Simulation summary

Formula & Symmetry & Case & Method & Strain energy [meV/atom] & avg. in-plane stress (+ = tension) [GPa] \\
\hline
wurtzite ZnO & P63mc & +0.75% biaxial strain in the (0001) plane & PW91 & 0.782 & 1.497 \\